Q: What does mBEEF give for monoclinic ScVTa2O8 (P2)?
A: The maximum local spin moment is 1.903 Bohr magnetons.

Task: estimate the r2SCAN result for Zr3Bi2P (Cmcm).
Answer: formation enthalpy -0.76 eV atom⁻¹

Q: What does PBEsol give for monoclinic Mg2GaAl2 (P2/m)?
A: The electronic DOS in a window of about ±0.2 eV centered on the Fermi energy is 0.370 states/eV per atom.

Task: estimate the PBEsol result for orthorhombic Ti5Co6Cu (Immm) (-3% uniaxial strain parallel to [001]).
Answer: electronic DOS in a window of about ±0.4 eV centered on the Fermi energy 0.853 states/eV per atom, strain energy per atom 3.825 meV atom⁻¹ and σ (uniaxial, tension positive) -3.730 GPa

Task: estimate the PBEsol result for Mg2SnTe3 (P-3m1) (remark: without LO-TO splitting).
Answer: ω_max(Γ) 252 cm⁻¹

Task: estimate the PBEsol result for hexagonal Y3RuZn3Ge2 (P-62m).
Answer: mean atomic volume 18.8 Å³ per atom

Task: estimate the SevenNet-0 (machine-learned potential) result for WCu3Al2 (P63/mmc).
Answer: Hill shear modulus 25.96 GPa, E_Hill 73.03 GPa, C11 174.2 GPa, C12 118.9 GPa, C13 96.07 GPa and C33 202.4 GPa

Q: What does r2SCAN give for rhombohedral CaMg2As2O8 (R-3)?
A: The mean atomic volume is 11.6 Å³ per atom.